Calculated properties

r2SCAN gives HfPt2Au (space group I4/mmm, no. 139) a mean density of states in a window of roughly ±0.2 eV centred on E_F of 0.276 states/eV per atom and an avg. Fermi velocity v_F of 7.136 10⁵ m/s.
LDA predicts that TiHfAu (space group P-3m1, no. 164) has a cell volume per atom of 17.1 Å3/atom.